a-SiO$_2$/largely crystalline HfO$_2$ stack with a dipole layer of 75% Al/25% P oxide / DFT (r2SCAN) (remark: a learned potential made the glass) / V$_t$ shift 0.041 V / increase in stack thickness 2.421 Å / formation energy E$_f$ per cation (crystalline oxide reference) 0.060 eV
amorphous SiO2/largely crystalline HfO2 with an oxide layer of 75% Al and 25% Ce / DFT (r2SCAN) (remark: a learned potential made the glass) / V$_t$ shift -0.021 V / increase in stack thickness 2.214 Å / formation energy E$_f$ per cation (crystalline oxide reference) 0.453 eV
amorphous SiO2/largely crystalline HfO2 with an oxide layer of Sn / DFT (r2SCAN) (remark: a learned potential made the glass) / V$_t$ shift -0.005 V / increase in stack thickness 2.793 Å / formation energy E$_f$ per cation (crystalline oxide reference) 0.857 eV
a-SiO$_2$/largely crystalline HfO$_2$ stack with a dipole layer of 75% Ti/25% V oxide / DFT (r2SCAN) (remark: a learned potential made the glass) / V$_t$ shift -0.180 V / increase in stack thickness 2.773 Å / formation energy E$_f$ per cation (crystalline oxide reference) 0.070 eV
a-SiO$_2$/largely crystalline HfO$_2$ stack with a dipole layer of 75% Gd/25% Ba oxide / DFT (r2SCAN) (remark: a learned potential made the glass) / V$_t$ shift -0.857 V / increase in stack thickness 2.763 Å / formation energy E$_f$ per cation (crystalline oxide reference) -0.514 eV
a-SiO$_2$/largely crystalline HfO$_2$ stack with a dipole layer of 50% Ag/50% Mg oxide / DFT (r2SCAN) (remark: a learned potential made the glass) / V$_t$ shift -0.776 V / increase in stack thickness 1.689 Å / formation energy E$_f$ per cation (crystalline oxide reference) 0.084 eV
a-SiO$_2$/largely crystalline HfO$_2$ stack with a dipole layer of 75% Sn/25% Ga oxide / DFT (r2SCAN) (remark: a learned potential made the glass) / V$_t$ shift 0.114 V / increase in stack thickness 2.595 Å / formation energy E$_f$ per cation (crystalline oxide reference) 0.683 eV
a-SiO$_2$/largely crystalline HfO$_2$ stack with a dipole layer of 75% Ho/25% Ti oxide / DFT (r2SCAN) (remark: a learned potential made the glass) / V$_t$ shift -0.199 V / increase in stack thickness 2.443 Å / formation energy E$_f$ per cation (crystalline oxide reference) -0.043 eV
a-SiO$_2$/largely crystalline HfO$_2$ stack with a dipole layer of 75% Lu/25% V oxide / DFT (r2SCAN) (remark: a learned potential made the glass) / V$_t$ shift -0.107 V / increase in stack thickness 2.753 Å / formation energy E$_f$ per cation (crystalline oxide reference) 0.030 eV
a-SiO$_2$/largely crystalline HfO$_2$ stack with a dipole layer of 75% Yb/25% Ti oxide / DFT (r2SCAN) (remark: a learned potential made the glass) / V$_t$ shift -0.137 V / increase in stack thickness 2.450 Å / formation energy E$_f$ per cation (crystalline oxide reference) 0.196 eV
a-SiO$_2$/largely crystalline HfO$_2$ stack with a dipole layer of 75% Zr/25% Dy oxide / DFT (r2SCAN) (remark: a learned potential made the glass) / V$_t$ shift -0.199 V / increase in stack thickness 2.628 Å / formation energy E$_f$ per cation (crystalline oxide reference) 0.286 eV
a-SiO$_2$/largely crystalline HfO$_2$ stack with a dipole layer of 75% Sr/25% In oxide / DFT (r2SCAN) (remark: a learned potential made the glass) / V$_t$ shift -1.067 V / increase in stack thickness 2.455 Å / formation energy E$_f$ per cation (crystalline oxide reference) -0.773 eV
amorphous SiO2/largely crystalline HfO2 with an oxide layer of 50% Nb and 50% Tm / DFT (r2SCAN) (remark: a learned potential made the glass) / V$_t$ shift -0.153 V / increase in stack thickness 2.942 Å / formation energy E$_f$ per cation (crystalline oxide reference) 0.077 eV
a-SiO$_2$/largely crystalline HfO$_2$ stack with a dipole layer of 50% Ga/50% Zr oxide / DFT (r2SCAN) (remark: a learned potential made the glass) / V$_t$ shift 0.006 V / increase in stack thickness 2.363 Å / formation energy E$_f$ per cation (crystalline oxide reference) 0.390 eV
amorphous SiO2/largely crystalline HfO2 with an oxide layer of 75% V and 25% Ta / DFT (r2SCAN) (remark: a learned potential made the glass) / V$_t$ shift -0.383 V / increase in stack thickness 3.594 Å / formation energy E$_f$ per cation (crystalline oxide reference) -0.123 eV
a-SiO$_2$/largely crystalline HfO$_2$ stack with a dipole layer of 75% Sn/25% La oxide / DFT (r2SCAN) (remark: a learned potential made the glass) / V$_t$ shift -0.218 V / increase in stack thickness 2.830 Å / formation energy E$_f$ per cation (crystalline oxide reference) 0.411 eV
amorphous SiO2/largely crystalline HfO2 with an oxide layer of 50% Ba and 50% Li / DFT (r2SCAN) (remark: a learned potential made the glass) / V$_t$ shift -1.158 V / increase in stack thickness 1.985 Å / formation energy E$_f$ per cation (crystalline oxide reference) -1.179 eV
a-SiO$_2$/largely crystalline HfO$_2$ stack with a dipole layer of 75% Sc/25% In oxide / DFT (r2SCAN) (remark: a learned potential made the glass) / V$_t$ shift -0.006 V / increase in stack thickness 2.197 Å / formation energy E$_f$ per cation (crystalline oxide reference) 0.263 eV
a-SiO$_2$/largely crystalline HfO$_2$ stack with a dipole layer of 50% Dy/50% Pr oxide / DFT (r2SCAN) (remark: a learned potential made the glass) / V$_t$ shift -0.549 V / increase in stack thickness 2.633 Å / formation energy E$_f$ per cation (crystalline oxide reference) -0.267 eV
a-SiO$_2$/largely crystalline HfO$_2$ stack with a dipole layer of 75% C/25% Ag oxide / DFT (r2SCAN) (remark: a learned potential made the glass) / V$_t$ shift -0.970 V / increase in stack thickness 3.280 Å / formation energy E$_f$ per cation (crystalline oxide reference) -0.125 eV
a-SiO$_2$/largely crystalline HfO$_2$ stack with a dipole layer of 50% Gd/50% Tm oxide / DFT (r2SCAN) (remark: a learned potential made the glass) / V$_t$ shift -0.281 V / increase in stack thickness 2.604 Å / formation energy E$_f$ per cation (crystalline oxide reference) -0.010 eV
a-SiO$_2$/largely crystalline HfO$_2$ stack with a dipole layer of 75% Yb/25% Mg oxide / DFT (r2SCAN) (remark: a learned potential made the glass) / V$_t$ shift -0.277 V / increase in stack thickness 2.196 Å / formation energy E$_f$ per cation (crystalline oxide reference) 0.157 eV
a-SiO$_2$/largely crystalline HfO$_2$ stack with a dipole layer of 75% Ti/25% Tb oxide / DFT (r2SCAN) (remark: a learned potential made the glass) / V$_t$ shift -0.127 V / increase in stack thickness 2.480 Å / formation energy E$_f$ per cation (crystalline oxide reference) 0.064 eV
a-SiO$_2$/largely crystalline HfO$_2$ stack with a dipole layer of 50% Nb/50% W oxide / DFT (r2SCAN) (remark: a learned potential made the glass) / V$_t$ shift -0.251 V / increase in stack thickness 3.891 Å / formation energy E$_f$ per cation (crystalline oxide reference) 0.114 eV
a-SiO$_2$/largely crystalline HfO$_2$ stack with a dipole layer of 75% Sr/25% Nb oxide / DFT (r2SCAN) (remark: a learned potential made the glass) / V$_t$ shift -0.974 V / increase in stack thickness 2.668 Å / formation energy E$_f$ per cation (crystalline oxide reference) -1.006 eV
a-SiO$_2$/largely crystalline HfO$_2$ stack with a dipole layer of 75% Li/25% Sr oxide / DFT (r2SCAN) (remark: a learned potential made the glass) / V$_t$ shift -1.035 V / increase in stack thickness 1.340 Å / formation energy E$_f$ per cation (crystalline oxide reference) -0.854 eV
a-SiO$_2$/largely crystalline HfO$_2$ stack with a dipole layer of 50% Ca/50% V oxide / DFT (r2SCAN) (remark: a learned potential made the glass) / V$_t$ shift -0.454 V / increase in stack thickness 2.824 Å / formation energy E$_f$ per cation (crystalline oxide reference) -0.613 eV
a-SiO$_2$/largely crystalline HfO$_2$ stack with a dipole layer of 50% Ba/50% Mg oxide / DFT (r2SCAN) (remark: a learned potential made the glass) / V$_t$ shift -0.983 V / increase in stack thickness 2.297 Å / formation energy E$_f$ per cation (crystalline oxide reference) -0.790 eV
a-SiO$_2$/largely crystalline HfO$_2$ stack with a dipole layer of 75% Y/25% Nb oxide / DFT (r2SCAN) (remark: a learned potential made the glass) / V$_t$ shift -0.374 V / increase in stack thickness 2.733 Å / formation energy E$_f$ per cation (crystalline oxide reference) -0.102 eV
a-SiO$_2$/largely crystalline HfO$_2$ stack with a dipole layer of 75% Sm/25% Zr oxide / DFT (r2SCAN) (remark: a learned potential made the glass) / V$_t$ shift -0.406 V / increase in stack thickness 2.757 Å / formation energy E$_f$ per cation (crystalline oxide reference) -0.102 eV
amorphous SiO2/largely crystalline HfO2 with an oxide layer of 50% Be and 50% Ho, at 10.9×10¹⁴ cations/cm² / DFT (r2SCAN) (remark: a learned potential made the glass; this method failed its lab check) / V$_t$ shift -0.375 V / increase in stack thickness 2.695 Å / formation energy E$_f$ per cation (crystalline oxide reference) 0.205 eV
a-SiO$_2$/largely crystalline HfO$_2$ stack with a dipole layer of 50% Ge/50% In oxide / DFT (r2SCAN) (remark: a learned potential made the glass) / V$_t$ shift -0.031 V / increase in stack thickness 2.545 Å / formation energy E$_f$ per cation (crystalline oxide reference) 0.391 eV